{"formula": "CaRhAl5", "sg": "P4/mmm", "xc": "r2SCAN", "imaginary part of the interband dielectric function at 3 eV": 13, "imaginary part of the interband dielectric function at 5 eV": 9.0}